- perovskite SrZrO3, (110) film at 0% biaxial strain, space group P-1, pseudocubic axes a ≤ b: r²SCAN+rVV10 (remark: this method missed its lab check; r2SCAN+rVV10 missed a lab check of how strain shifts anatase's soft mode) proportion of the ionic dielectric response along b arising from the soft phonon 0.22, relative weight of the soft mode in the phonon part of the permittivity (E ∥ c) 0.22